First-principles data

bare non-crystalline Al2O3, surface Al atom (bonded to 2 O, and to F and C of the adsorbate; 0.1 Å above the adsorbate-free surface's top heavy atom) beside reacted CF2 (split into CF (on Al and O) and F (on Al)), coverage 0.90 per nm² by HSE06 ΔSCF on r2SCAN+rVV10 geometries (remark: its lab check passed, but had no case like this; one small patch, and a learned potential made the glass; its calibration, in a metal, may not carry over; other products may be lower) → E_B(Al 2p3/2) (adsorbate-free surface E_vac = 0, calibrated to one experimental line) 79.49 eV